Calculated properties

Compound	Symmetry	Method	Result
YbAuHg	P-62m	PBEsol, at 300 K with vibrations	V(300 K) from PBEsol including phonons 22.44 Å3/atom
Cs3BeIBr4	I4/mcm	r²SCAN+rVV10	mass density 4.10 g/cm3; E_coh per atom 3.26 eV/atom
KCuSi2	Ama2	DFT-r2SCAN	calculated bandgap 1.0 eV
Li2TiTeO6	R3	DFT-r2SCAN	mass density 4.81 g/cm3; E_coh per atom 4.90 eV/atom
LiYCl4	P4/nbm	r²SCAN+D4	mass density 2.98 g/cm3; energy relative to competing phases 27 meV/atom
TaSb	P-6m2	DFT-r2SCAN	magnetization M 0.0 μB per atom
Ta2V3Os	R-3m	DFT-r2SCAN	mass density 12.92 g/cm3; energy relative to competing phases -60 meV/atom; E_coh per atom 6.71 eV/atom; total density of states (TDOS) at EF 0.62 per eV per atom
Sn4Sb2Se	R-3m	HSE06 with spin-orbit coupling	SOC-included electronic gap at the HSE06 level 0.00 eV; signed inversion gap at the HSE06 level (positive if normal, negative if inverted) -1.01 eV; HSE06 topological band gap 0.00 eV
Sc2B2S	P-6m2	DFT-r2SCAN	formation enthalpy -1.3 eV/atom
GaSiAsS	P-6m2	DFT-HSE06	calculated direct band gap 2.14 eV
AuIBr2Cl2	P-1	rev-vdW-DF2	mass density 5.09 g/cm3; energy relative to competing phases 26 meV/atom
Tl2InBr2Cl	P-3m1	r²SCAN+rVV10	wavenumber of the softest optical phonon -21 cm⁻¹; highest zone-centre phonon wavenumber with the longitudinal-optical (LO) correction 139 cm⁻¹
RbTlI4	I4mm	DFT-HSE06	calculated bandgap 2.3 eV
VSbO4	P21/m	r²SCAN+D4	volume 16 Å3/atom
Ca4NF5	Immm	r²SCAN+rVV10	volume 15 Å3/atom
TlBa2TeO6	C2/m	r²SCAN, from the optical spectrum	plasma frequency ωp of the free electrons 2.84 eV
NaLaSn2Se4	Fmm2	DFT-r2SCAN	magnetization M 0.0 μB per atom
ScPO4	Cmcm	DFT-r2SCAN	high-frequency dielectric constant ε∞ 3.22; minimum optical phonon frequency at q = 0 143 cm⁻¹; highest zone-centre phonon wavenumber with the longitudinal-optical (LO) correction 1188 cm⁻¹
Pb4GeS5	P1	DFT-HSE06	calculated bandgap 1.2 eV
MgNi2Sb	Fm-3m	DFT-r2SCAN	electrical resistivity due to phonon scattering at 300 K in the direction of highest conductivity, calculated with r²SCAN 19.53 μΩ-cm
NbNiP	Pnma	DFT-r2SCAN	mass density 7.86 g/cm3; energy relative to competing phases -33 meV/atom; E_coh per atom 5.74 eV/atom; total density of states (TDOS) at EF 0.17 per eV per atom
ThSnSe	I4/mmm	DFT-PBEsol	square-wire resistivity ρ (w = 8 nm, T = 300 K) 27.1 μΩ-cm
Ag2Te3	C2	DFT-r2SCAN	high-frequency dielectric constant ε∞ (r2SCAN) 19.48
LiMgGa3As4	P63mc	HSE06+D3	calculated direct band gap 1.38 eV; mass density 4.77 g/cm3; energy relative to competing phases 79 meV/atom